First-principles data

## AuAgIn$_{4}$ (P4/mmm)
BEEF-vdW results
DOS within ~0.4 eV of E$_{F}$: 0.387 states/eV per atom

## WRhO$_{4}$ (Cmmm)
MGGAC results
DOS within ~0.4 eV of E$_{F}$: 0.203 states/eV per atom

## TaVIr$_{6}$Al$_{4}$ (I4/mmm), uniaxial [001] strain of -1.2%
vdW-DF-cx results
DOS within ~0.4 eV of E$_{F}$: 0.381 states/eV per atom

## Rh10SnPb (C2/m)
r2SCAN+SOC results
DOS within ~0.4 eV of E$_{F}$: 1.182 states/eV per atom

## Ti$_{2}$As$_{2}$TeSe (Imm2)
HSE06 results
DOS within ~0.4 eV of E$_{F}$: 0.116 states/eV per atom
ΔE$_{mix}$ vs. Immm TiAsTe and Immm TiAsSe: 21.17 meV/atom

## Zr$_{2}$TiMo$_{3}$N$_{6}$ (P312)
r2SCAN results
DOS within ~0.4 eV of E$_{F}$: 0.333 states/eV per atom

## BaAlAs$_{2}$O$_{8}$ (P$\bar{3}$m1)
r2SCAN+D4 results
DOS within ~0.4 eV of E$_{F}$: 0.561 states/eV per atom

## Cd$_{3}$HgSb$_{4}$As$_{2}$P$_{2}$ (Cm)
r2SCAN results
DOS within ~0.4 eV of E$_{F}$: 0.371 states/eV per atom
highest Γ-point phonon frequency of the simulation cell: 233.6 cm^-1
ΔE$_{mix}$ vs. R3m Cd$_{3}$HgSb$_{4}$As$_{4}$ and R3m Cd$_{3}$HgSb$_{4}$P$_{4}$: 3.693 meV/atom